First-principles data

Compound & Symmetry & System & Method & Calculated maximum bandgap in the neighbourhood of the Fermi energy [eV] & Calculated HOMO-LUMO energy gap ΔE$_{HL}$ [eV] \\
\hline
Ba$_{3}$SiI$_{2}$ & #70 & Ge$_{\mathrm{Si}}$, 1 in 4 & r2SCAN+rVV10 & 0.278 & 0.278 \\